DFT results

Calculations on an O atom (bonded to 3 In; 3.21 Å from the defect) at an O vacancy (charge 0; the missing O was bonded to 2 In, 1 Ga and 1 Zn; nearest metals In at 1.9 Å, Zn at 2.0 Å, Ga at 2.0 Å, In at 2.1 Å and Zn at 3.3 Å) in amorphous form of InGaZnO4 with LAK on r2SCAN geometries (remark: such values missed their lab check; a learned potential made the glass) yield a C_Q (e²qQ/h) of ¹⁷O of 4.06 MHz.